Calculated properties

crystal; symmetry; theory; result
AgScS2; R3m; r2SCAN; "basal-plane hole effective mass 1.5 m_e; mh* along c 0.49 m_e"
LuIO₃F₂; C2, monoclinic; r2SCAN; "effective hole mass 27° away from the [101] direction 1.1 m_e; m*h,b 2.8 m_e; effective hole mass 13° away from the [10−1] direction 25 m_e"
Cr₂MgF₁₂; P-1, triclinic; r2SCAN+U+rVV10; "effective hole mass 9° away from the [110] direction 3.9 m_e; m* of holes at 12° from the c-axis 14 m_e; effective hole mass 10° away from the [1−10] direction 38 m_e"
C₁₄H₂₂N₂Sn; Cmcm, orthorhombic; r2SCAN+rVV10; "m*h,b 0.73 m_e; mh* (∥ a) 1.1 m_e; mh* along c 22 m_e"
CrAuSe₄; P2/m, monoclinic; r2SCAN; "hole mass 3° off the bc-plane normal 0.34 m_e; m*h,b 0.63 m_e; m* of holes at 3° from the c-axis 0.81 m_e"
FeP₄O₁₂; C2/c, monoclinic; r2SCAN+U; "mh* along c 0.53 m_e; mh* normal to the bc plane 27 m_e"
OsScH₅; Cmcm, orthorhombic; r2SCAN; "mh* along c 0.43 m_e; mh* (∥ a) 9.8 m_e; m*h,b 38 m_e"
potassium heptafluoroprotactinate(V); C2/c, monoclinic; r2SCAN; "hole effective mass mh* at 7° from the (001) normal 7.2 m_e; mh* (7° from a) 29 m_e; m*h,b 33 m_e"
PuLiRbS₃; Cmcm, orthorhombic; r2SCAN+rVV10; "mh* (∥ a) 0.78 m_e; mh* along c 1.6 m_e; m*h,b 20 m_e"
Ba₂N₂Te; C2/m, monoclinic; r2SCAN+rVV10; "m*h,b 2.4 m_e; mh* along c 7.8 m_e; mh* normal to the bc plane 11 m_e"
BaAgP; P63/mmc; r2SCAN+rVV10; "basal-plane hole effective mass 0.16 m_e; mh* along c 0.95 m_e"
C₁₀H₁₀O₂S₂; P2₁, monoclinic; r2SCAN+rVV10; "mh* (2° from a) 1.4 m_e; m*h,b 8.8 m_e; hole effective mass mh* at 2° from the (001) normal 16 m_e"
Pb₅CuSe₄O₁₂Cl₄; C2/c, monoclinic; r2SCAN; mh* (4° from a) 6.2 m_e
HfGaInF₆; C2, monoclinic; r2SCAN; "hole mass 7° off the bc-plane normal 1.5 m_e; m*h,b 1.6 m_e; m* of holes at 7° from the c-axis 4.4 m_e"
ScAg₂LuO₄; P-3m1, trigonal; r2SCAN; "basal-plane hole effective mass 1.5 m_e; mh* along c 6.0 m_e"
Y₂Tl₂Te₃S; P3m1, trigonal; r2SCAN+rVV10; "basal-plane hole effective mass 0.39 m_e; mh* along c 0.18 m_e"
C7H4AgNO2S2; P21/c; r2SCAN+rVV10; "mh* along c 1.5 m_e; m*h,b 5.1 m_e"
V₃Sr₅O₁₃; P6₃/m, hexagonal; r2SCAN; basal-plane hole effective mass 9.4 m_e
Ba2AcSbO6; R-3; r2SCAN; "basal-plane hole effective mass 5.2 m_e; mh* along c 5.4 m_e"
AgPdSbO4; Imma; r2SCAN; "mh* (∥ a) 0.77 m_e; mh* along c 2.9 m_e; m*h,b 11 m_e"
Cs2Cr2USe6; C2/m; r2SCAN+rVV10; "m*h,b 2.8 m_e; mh* (∥ a) 6.7 m_e"
C20H26CuN4O8; P-1; r2SCAN+rVV10; mh* (∥ a) 1.3 m_e
Cd₂Ag₃Cl₈; C2/m, monoclinic; r2SCAN+rVV10; "effective hole mass 5° away from the [101] direction 1.9 m_e; m*h,b 2.8 m_e; m* of holes at 29° from the c-axis 22 m_e"
LaS2; Pnma; r2SCAN; "mh* (∥ a) 0.42 m_e; mh* along c 0.77 m_e; m*h,b 11 m_e"
BiPS4; P21/c; r2SCAN+rVV10; "effective hole mass 12° away from the [10−1] direction 3.3 m_e; effective hole mass 16° away from the [101] direction 3.5 m_e; m*h,b 3.9 m_e"
C5H7AgO2; P21/c; r2SCAN+rVV10; "mh* along c 2.0 m_e; m*h,b 3.1 m_e"
lithium bitartrate; P2₁, monoclinic; r2SCAN+rVV10; "effective hole mass 2° away from the [101] direction 3.1 m_e; effective hole mass 20° away from the [10−1] direction 26 m_e; m*h,b 47 m_e"
SbI₃Cl₈; P-1, triclinic; r2SCAN+rVV10; "effective hole mass 13° away from the [1−10] direction 1.7 m_e; effective hole mass 21° away from the [111] direction 4.7 m_e; effective hole mass 15° away from the [11−1] direction 10 m_e"
Li₂FeVP₄O₁₄; P1, triclinic; r2SCAN+U; "mh* (5° from a) 4.9 m_e; effective hole mass 11° away from the [1−1−1] direction 22 m_e"
K2NaUTe4; P2/m; r2SCAN+rVV10; "hole effective mass mh* at 10° from the (001) normal 2.2 m_e; m*h,b 3.1 m_e; mh* (10° from a) 4.1 m_e"
RbC₃O₃N₇; Pca2₁, orthorhombic; r2SCAN; mh* along c 4.1 m_e
Ba3W2O9; R-3m; r2SCAN; "basal-plane hole effective mass 4.0 m_e; mh* along c 4.8 m_e"